Computed values

## LiBiF4 [I41/a]
HSE06 results
calculated energy gap: 6.27 eV

## Ba(N3)F [P63/mmc]
HSE06 results
calculated minimum direct band gap: 4.99 eV

## LaTiN2 [R-3m]
r2SCAN+rVV10 results
formation energy from the elements: -1.63 eV atom⁻¹

## TeI3Br [Immm]
optB86b-vdW results
calculated density: 5.11 g/cc
energy above the convex hull of competing phases: 71 meV/atom